| compound | space group | functional | na(589 nm) | RI at 589 nm (along b) | index of refraction for c-polarized light (589 nm) |
|---|---|---|---|---|---|
| KPd2F5 | Pnma | r2SCAN shifted to the HSE06 gap | 1.75 | 1.82 | 1.87 |